ordered ScSe0.8S0.2 (space group Immm, orthorhombic)
functional: HSE
density of states within about 0.4 eV of the Fermi energy: 0.494 states/eV per atom